{"compound": "monoclinic ZrO2", "space_group": "P2_1/c", "system": "O monovacancy neighboring Cl substituting for O (VO–ClO), charge -2, spin 1/2, on the O site with 4 Zr at a mean 2.21 Å and the O site with 3 Zr at a mean 2.09 Å, about C1 symmetry, nucleus: Zr with 7 O at 2.05 to 2.40 Å, 5.65 Å from the atom with the most spin", "method": "HSE06 hybrid DFT", "remark": "hardly checked against measurements for such a metal; much of the isotropic part may be the PAW potential's error; the isotropic part is numerically unsure by about 3 MHz; the orbital term is left out, and may be large; the isotropic part lacks core polarization", "A(⁹¹Zr) principal value (smallest in magnitude) [MHz]": -11.8, "zirconium-91 principal hyperfine coupling (intermediate in magnitude) [MHz]": -13.8, "A(⁹¹Zr) principal value (largest in magnitude) [MHz]": -13.9}
{"compound": "ordered Hf0.5Zr0.5O2", "space_group": "Pc", "system": "O monovacancy neighboring an O monovacancy (VO–VO), polar orthorhombic phase, Hf and Zr in alternate (001) planes, charge -1, spin 1/2, on the O site with 2 Hf and 2 Zr at a mean 2.19 Å and the O site with 2 Hf and 2 Zr at a mean 2.19 Å, about C1 symmetry, nucleus: Zr with 6 O at 2.09 to 2.33 Å, 3.44 Å from the atom with the most spin", "method": "HSE06 hybrid DFT", "remark": "hardly checked against measurements for such a metal; this charge is never the stable one; much of the isotropic part may be the PAW potential's error; the isotropic part is numerically unsure by about 3 MHz; the orbital term is left out, and may be large; the isotropic part lacks core polarization", "A(⁹¹Zr) principal value (smallest in magnitude) [MHz]": 10.0, "zirconium-91 principal hyperfine coupling (intermediate in magnitude) [MHz]": 12.1, "A(⁹¹Zr) principal value (largest in magnitude) [MHz]": 16.4}